DFT results

r²SCANh run on NiPd3O8 (space group R-3m) finished: E_form = -0.48 eV/atom
optB86b-vdW run on orthorhombic GeS (space group Pnma) finished: crystallographic density D_x = 4.11 g cm⁻³, E_hull (compound itself excluded from the hull) = 22 meV/atom [measured: density 4.24 g/cm³ (orthorhombic, single crystal, calculated from X-ray cell)]
DFT (r2SCAN) run on LiAgV2Te3 (space group P63mc) finished: E_form = -0.58 eV/atom
DFT (r2SCAN) run on Eu2AgInAs2H2 (space group P-4m2) finished: E_form = -0.69 eV/atom